Q: What does r2SCAN give for Cu on Ga's site in wurtzite GaN (space group P63mc) (charge -1, 1 unpaired electron)?
A: The displacement of Cu from the lattice site is 0.02 Å.